Simulation summary

Task: estimate the BEEF-vdW result for Bi2Cd2ScZr in P-4m2.
Answer: N(E) within ~0.4 eV of E_F 0.652 states/eV per atom and excess enthalpy over a mechanical mixture of P4/nmm CdScBi and P4/nmm CdZrBi 30.14 meV atom⁻¹

Task: estimate the PBE0 result for InPd2SbZr2 in I-42d.
Answer: calculated VBM–CBM gap 1.27 eV

Task: estimate the r²SCAN result for Ga_{Ge} (site 1 of 3) in triclinic CaGe2O5 (1 out of 8).
Answer: cell length a 5.452 angstrom, lattice parameter b 5.543 angstrom, unit cell dimension c 6.966 angstrom, average nearest-neighbor distance at the 6-coordinate dopant site 1.969 angstrom and change in average atomic volume 1.577 %

Task: estimate the PBEsol result for Ta_{Y} in cubic Laves phase Co2Y (1 out of 8) (remark: doubtful: two programs disagree under PBEsol).
Answer: total magnetization of the cell 7.045 μ_B

Task: estimate the MACE-MPA-0 (machine-learned potential) result for the (1 1 1) face of CaTl3 in Pm-3m (thickness t = 16.5 Å).
Answer: surface energy per unit area 0.36 J m-2

Q: What does r2SCAN+D3(BJ) give for Ge substituting for As in Al6N5As in R3 (1 in 4)?
A: The total magnetization of the cell is 1 μ_B and the maximum local spin moment is 0.218 μ_B.

Task: estimate the PBEsol result for a neutral Cu-on-Mn antisite in Mn2Rh9Cu in P4/mmm (48-atom cell, from the pure elements).
Answer: energy of formation 0.86 eV

Q: What does r²SCAN give for AgAu5 in Cmmm?
A: The V/N is 17.5 Å³ per atom.

Q: What does r²SCAN give for Hf_{Ir} in Al3Ir in P63/mmc (x_Hf = 25%)?
A: The cell length a is 4.265 angstrom, the unit cell dimension c is 8.220 angstrom, the average nearest-neighbor distance at the 11-coordinate dopant site is 2.914 angstrom and the change in average atomic volume is 5.876 %.

Task: estimate the optB88-vdW result for the (1 0 0) face of GaNi2Pt in I-4m2 (thickness t = 5.6 Å).
Answer: calculated VBM–CBM gap 0.00 eV

Task: estimate the PBEsol result for Ni_{Mo}^× in double perovskite Ba2MoNiO6 in Fm-3m (simulation box of 40 atoms) (remark: not the ground state; doubtful: the moment doesn't fit the electron count, so bands are partly filled on this k-mesh).
Answer: total magnetization of the cell 8.122 μ_B and maximum local spin moment 1.460 μ_B

Q: What does r²SCAN give for the (110) surface of LaNiAu2 in Cmcm (11.5 Å film)?
A: The N(E) within ~0.2 eV of E_F is 0.545 states/eV per atom.

Task: estimate the HSE06 result for a neutral B interstitial in SrNb5O8 in P4/m (28-atom cell, from the pure elements) (remark: doubtful: it includes the strain energy of another functional's geometry).
Answer: energy of formation -0.18 eV

Q: What does HSE06 give for GeMg2N4Ti in Pmn21?
A: The calculated VBM–CBM gap is 4.03 eV.

Task: estimate the HISS result for a 2D form of Hf2Pt2S3Se5 (remark: doubtful).
Answer: E_vac − E_CBM 4.67 eV

Q: What does MS2 give for v_{S}^× (site 2 of 2) in Al2S4Sr in Cccm (28-atom simulation cell, with respect to the elemental phases) (remark: doubtful: it includes the strain energy of another functional's geometry)?
A: The energy of formation is 3.83 eV.

Q: What does LDA give for v_{As}^× (site 2 of 2) in As4Ga5N in Imm2 (30-atom simulation cell, with respect to the elemental phases) (remark: doubtful: it includes the strain energy of another functional's geometry)?
A: The energy of formation is 2.78 eV.

Q: What does HSE06+D3(BJ) give for a sheet of Pd2GeO6 in C2/m (1 layer)?
A: The E_vac − E_CBM is 6.10 eV.

Task: estimate the LDA result for a thin film exposing the (010) face of Sc6Se5Si (thickness ≈ 12 Å, indexed as {110} in the underlying cubic cell, Y substituted for the outermost Sc).
Answer: vacuum work function 3.07 eV

Q: What does r²SCAN give for the (001) surface of In2BiTe in Cmcm (6.1 Å film)?
A: The surface energy per unit area is 0.18 J m-2.

Task: estimate the LDA result for a neutral O vacancy in Rb4IrO4 in I4/m (36-atom cell) (remark: not the ground state).
Answer: total magnetization of the cell 8 μ_B and maximum local spin moment 1.422 μ_B

Task: estimate the r²SCAN result for As_{Se} (site 2 of 2) in Ca2MgSe3 in Immm (1 out of 15).
Answer: ΔE_sub 2.97 eV

Q: What does HSE06 give for Sr_{La} in La2NiRu3 in R-3m (1 out of 8)?
A: The ΔE_sub is 1.38 eV.

Task: estimate the r²SCAN result for a neutral Ni-on-Al antisite (next to 6 Al, 1 Ni, 3 Pt and 4 Ru) in Ru2PtNiAl4 in R-3m (32-atom cell).
Answer: mean outward NN displacement Δr around the defect -0.011 angstrom and maximum host-atom displacement Δr_max 0.045 angstrom

Task: estimate the HSEsol+SOC result for the (0 1 0) face of AgBi2FS3 in P21/m (thickness t = 7.9 Å).
Answer: calculated VBM–CBM gap 1.59 eV

Q: What does PET-OMAD-S (machine-learned potential) give for the (1 0 0) face of Mo2NbW in Immm (thickness t = 9.5 Å)?
A: The surface energy per unit area is 3.57 J m-2.

Task: estimate the PET-OMat-S+D3(BJ) (machine-learned potential) result for SSiTe in P21/c.
Answer: V/N 28.0 Å³ per atom

Task: estimate the PBEsol result for the (0 1 0) face of CoGeNb in Pnma (thickness t = 5.6 Å).
Answer: surface energy per unit area 2.81 J m-2

Q: What does PBEsol give for v_{Cu}^× in Cu3MnTe4 in P-43m (32-atom simulation cell, with respect to the elemental phases)?
A: The energy of formation is 0.57 eV.

Q: What does HSE06 give for the (11-20) face of corundum-type In2O3 in R-3c (thickness t = 8.3 Å)?
A: The average distance from each atom to its closest neighbor is 2.084 angstrom, the z_max − z_min of the slab's atomic positions is 7.619 angstrom and the minimum distance between any two atoms is 2.002 angstrom.

Q: What does PBEsol give for the (0 0 1) face of Fe2Mn5 in C2/c (thickness t = 15.6 Å) (remark: doubtful)?
A: The N(E) within ~0.2 eV of E_F is 1.194 states/eV per atom, the spin polarization near the Fermi level is 1.78 % and the maximum local spin moment is 2.912 μ_B.

Q: What does r²SCAN give for Al_{Fe}^× (site 1 of 3) in Al4Fe3Zn in P4/mmm (simulation box of 32 atoms) (remark: doubtful)?
A: The mean outward NN displacement Δr around the defect is 0.117 angstrom and the maximum host-atom displacement Δr_max is 0.117 angstrom.